| Compound | Space group | Case | Functional | Result |
|---|---|---|---|---|
| Hf<sub>4</sub>CP | I4<sub>1</sub>md | - | SevenNet-0 (machine-learned potential) | volume 19.2 Å³/atom |
| CsNa<sub>2</sub>Bi | R3m | - | HSE06 | density 3.557 g/cm³; mean distance to the nearest neighbour 3.327 Å; lattice constant a 5.510 Å; lattice constant c 20.66 Å; mean distance from the Bi site to its 6 nearest neighbours 3.236 Å |
| SrCu | P6<sub>3</sub>/mmc | - | LDA | volume 28.5 Å³/atom |
| ordered Sn<sub>0.5</sub>Ge<sub>0.5</sub>Se<sub>0.5</sub>Te<sub>0.5</sub> | R3m | uniaxial strain ε = +2% along [0001] | HSE06 | calculated band gap 0.30 eV |